DFT results

compound  system  functional  remark  Φn (P pointing away from the interface) [eV]  φBn at the interface where P points from the film into the electrode [eV]  φBp at the interface where P points from the electrode into the film [eV]  hole SBH at the interface on the head side of the polarization vector [eV]
zero-bias MIM junction of FE Hf0.5Zr0.5O2(111) (Pca2_1) with Ru(0001) on both sides  6 cation planes thick, ordered alloy, hcp Ru strained to fit the film, abrupt single-domain model, polarization counted from cubic fluorite, with 1/2 O added and 1/2 H added for each outermost cation at its top interface, polarized away from the top interface  PBEsol with a finer k-mesh on r2SCAN+rVV10 geometries  the same calculation in HSE06 missed its lab check  2.01  1.79  2.01  2.23
a shorted capacitor of tetragonal (P4mm) PbTiO3 (001) between SrO-ended SrRuO3(001) electrodes  17 cation planes thick, ending in TiO2, cubic perovskite SrRuO3 strained to fit the film, abrupt single-domain model  spin-polarized r2SCAN+rVV10 on geometries relaxed without spin  the same calculation in HSE06 missed its lab check; sensitive to spin; carriers spilled into the film in r2SCAN+rVV10, so barriers and fields reflect a pinned band edge, not the interface  1.24  -0.05  0.69  1.98
a shorted capacitor of wurtzite Al0.67Sc0.33N (0001) between Ti-ended TiN(111) electrodes  8 cation planes thick, ordered alloy with zigzag chains of the rarer cation, rock-salt TiN strained to fit the film, abrupt single-domain model  HSE06 band edges on the r2SCAN+rVV10 line-up  this method missed its lab check; the electrode is strained by up to 5.6%  1.08  2.12  3.24  2.20
polar o-phase (Pca21) Hf0.5Zr0.5O2 (111) layer between two grounded Au (111) contacts  6 cation planes thick, ordered alloy, fcc Au strained to fit the film, abrupt single-domain model, polarization counted from cubic fluorite  PBEsol with a finer k-mesh on r2SCAN+rVV10 geometries  the same calculation in HSE06 missed its lab check; the electrode is strained by up to 7.2%; an electrode reconstructed  2.22  1.89  1.81  2.14